First-principles data

compound, space group, case, method, remark, result
t-zirconium(IV) oxide, -, -, DFT-PBE, -, mean electron effective mass 0.81 electron masses
HfVSe2Te2, -, isolated sheet, DFT (LDA), -, density of states within about 0.2 eV of the Fermi level 0.609 states/eV per atom; spin polarisation near the Fermi level 74.53 %; largest spin moment on one atom 1.310 μB
Mn6InSb, "P-6m2, hexagonal", spins alternating (0001) planes, DFT-PBE, -, lattice constant a 5.440 Å; lattice constant c 4.363 Å; density 8.409 g/cm³; mean distance to the nearest neighbour 2.561 Å
PbZnSSe, P3m1, -, MACE-MPA-0 (machine-learned potential), doubtful: the cell is unstable against strain in DFT, elastic constant C11 61.53 GPa; elastic constant C12 25.30 GPa; elastic constant C13 13.10 GPa; elastic constant C33 33.93 GPa; elastic constant C44 -8.88 GPa